Simulation summary

- monoclinic Ag$_{2}$B$_{2}$SeTe$_{3}$ (C2), +3% biaxial strain in the (001) plane: r²SCAN volume 23.5 Å³/atom
- monoclinic NaGaAs (C2/m), at 6 GPa: HSE longest Na–neighbour distance in the first coordination sphere 2.862 Å, dilatation ΔV/V -12.07 %
- H$_{4}$NF-III, +3% shear strain between [110] and [001]: AK13 theoretical lowest direct bandgap 8.696 eV
- orthorhombic ordered Sn$_{0.25}$Si$_{0.75}$O$_{2}$ (Pmmm): GGA-PBEsol formation energy -2.36 eV per atom
- TiGe2O6 (P-31m): LDA (VWN) conduction-band effective mass 1.16 m₀
- Cd2SeTe (R3m): PET-MAD-S 1.6 (machine-learned potential) (remark: without LO-TO splitting) highest optical phonon frequency at Γ 185 cm-1
- rhombohedral Zn$_{2}$SnSiO$_{6}$ (R3), +3.6% biaxial strain in the (11-20) plane: GGA-PBEsol (remark: without LO-TO splitting) highest optical phonon frequency at Γ 702 cm-1
- trigonal germanium telluride (P3m1): optB86b-vdW density of electronic states g(E) within roughly 0.2 eV on either side of the Fermi level 0.148 states/eV per atom